Calculated properties

[r2SCAN+rVV10] a-Ge0.48Te0.23Se0.16Sn0.13 (remark: a learned potential made the glass): harmonic specific heat at 500 K = 0.266 kJ/(kg K), harmonic specific heat at 600 K = 0.268 kJ/(kg K)
[r2SCAN+rVV10] a-Ge0.31Si0.27B0.23P0.19O1.98 (remark: a learned potential made the glass; the cells have voids): harmonic specific heat at 500 K = 0.831 kJ/(kg K), harmonic specific heat at 600 K = 0.885 kJ/(kg K)
[r2SCAN+rVV10] a-InSnOx (In:Sn = 75:25) (remark: a learned potential made the glass): harmonic specific heat at 100 K = 0.163 kJ/(kg K), harmonic specific heat at 150 K = 0.236 kJ/(kg K), harmonic specific heat at 200 K = 0.292 kJ/(kg K), harmonic specific heat at 250 K = 0.333 kJ/(kg K), harmonic specific heat at room temperature = 0.362 kJ/(kg K), harmonic specific heat at 400 K = 0.399 kJ/(kg K)
[r2SCAN+rVV10] a-S0.6As0.26Ge0.14 (remark: a learned potential made the glass): harmonic specific heat at 500 K = 0.489 kJ/(kg K), harmonic specific heat at 600 K = 0.495 kJ/(kg K)
[r2SCAN+rVV10] amorphous B59N30H11 at 1.821 g/cm³ (remark: a learned potential made the glass): harmonic specific heat at 500 K = 1.54 kJ/(kg K), harmonic specific heat at 600 K = 1.70 kJ/(kg K)
[r2SCAN+rVV10] a-InGaZnOx (In:Ga:Zn = 38:33:29) (remark: a learned potential made the glass): harmonic specific heat at 500 K = 0.496 kJ/(kg K), harmonic specific heat at 600 K = 0.510 kJ/(kg K)
[r²SCAN] Ti0.56Zr0.32Al0.12 metallic glass (remark: a learned potential made the glass; some cells are partly ordered): harmonic specific heat at 100 K = 0.254 kJ/(kg K), harmonic specific heat at 150 K = 0.327 kJ/(kg K), harmonic specific heat at 200 K = 0.363 kJ/(kg K), harmonic specific heat at 250 K = 0.382 kJ/(kg K), harmonic specific heat at room temperature = 0.393 kJ/(kg K), harmonic specific heat at 400 K = 0.405 kJ/(kg K)
[r2SCAN+rVV10] a-Si0.56Al0.23Mg0.21O1.68 (remark: a learned potential made the glass): harmonic specific heat at 500 K = 1.00 kJ/(kg K), harmonic specific heat at 600 K = 1.06 kJ/(kg K)